H-passivated Si(111), reaction SiCl4(g) + H* → SiCl3* + HCl(g) (exchange with a surface group; the two bonds swap partners) at a surface Si atom, 1.15 nm² surface cell by HSE06-D3(BJ)//r²SCAN+rVV10 (remark: not checked against measurements) → E_a (from the adsorbed state) 2.63 eV, E(TS) − E(separated reactants) 2.22 eV, reverse barrier from the adsorbed products 2.21 eV, overall energy barrier including desorption (largest rise from any state to a subsequent one) 2.63 eV